{"formula": "MgRu(SO4)2", "sg": "C2/m", "xc": "HSE06", "formation enthalpy [eV atom⁻¹]": -1.54}
{"formula": "Zr3C2Te", "sg": "No. 164", "xc": "r²SCAN", "formation enthalpy [eV atom⁻¹]": -0.98}